ZrSiO4 (I4_1/amd), nearest-neighbor Al_Si–N_O pair
functional: PBE0
transition level ε(-/2-) measured from the VBM: 3.51 eV

MgO (Fm-3m), Co_Mg defect, under the most favorable growth conditions for the defect
functional: r2SCAN with HSE06 band edges
energy of formation for net charge +3 with the electron chemical potential at the VBM: -2.45 eV
energy of formation for net charge +2 with the electron chemical potential at the VBM: -2.95 eV
energy of formation for net charge +1 with the electron chemical potential at the VBM: -2.13 eV
energy of formation for net charge 0 with the electron chemical potential at the VBM: 0.28 eV
energy of formation for net charge -1 with the electron chemical potential at the VBM: 5.19 eV